DFT results

Task: estimate the HSE06 ΔSCF on r2SCAN+rVV10 geometries result for a Hf atom (in C12H27HfO3; bonded to 3 O, and to 2 O of the surface) of the adsorbed product of the step O-H* + Hf(OtBu)4 → O-Hf(OtBu)3* + tBuOH on OH-terminated m-HfO$_2$($\bar{1}$11) (terminal OH: 2.3 nm⁻², bridging OH: 2.3 nm⁻²) (at a coverage of 0.76/nm²) (remark: its lab check passed, but had no case like this; the product may have lower forms; less sure for a transition metal in a compound).
Answer: core-level Hf 4f7/2 binding-energy shift (relative to the substrate's own line) 0.08 eV